KFeCl4 (potassium tetrachloridoferrate(III)) [P21/c], spins ferromagnetic / r2SCAN / maximum local spin moment 3.906 μ_B
LiMn2O3F [Pnma] / r2SCAN / maximum local spin moment 3.810 μ_B
Mn4V2O13 [Fmmm] / r2SCAN / maximum local spin moment 2.870 μ_B
MnCdTe2 [R3m], on the lattice of MnHgTe2 / LAK / maximum local spin moment 4.403 μ_B